First-principles data

| compound | symmetry | case | theory | remark | DOS within ~0.4 eV of EF [states/eV per atom] |
|---|---|---|---|---|---|
| Ir3Al4 intermetallic | R-3m | neutral aluminum vacancy (V_{Al}) (13-fold site), 28-atom host supercell | HSE | - | 0.340 |
| BaCuBi intermetallic | P-6m2 | silver at the copper position (Ag_{Cu}), 1 of 8 replaced | HSE | - | 0.094 |
| magnesium lanthanum oxide (MgLa3O) | Pm-3m | neutral oxygen vacancy (V_{O}), 40-atom host supercell | TASK | - | 0.765 |
| thorium ruthenium silicide (ThRuSi3) | I4mm | germanium at the silicon position (Ge_{Si}) (4-fold site), 1 of 15 replaced | HSE | - | 0.279 |
| Mg2InN | R-3m | neutral In vacancy, 28-atom cell | SOGGA | - | 0.276 |
| Ti4MoAl3 intermetallic | Cm | - | vdW-DF2 | - | 0.884 |
| Ti2Bi | I4/mmm | Sn substituting for Bi, 1 in 10 | HSE | - | 0.744 |
| CaPd3Al2 intermetallic | P6/mmm | - | HSE | doubtful | 0.225 |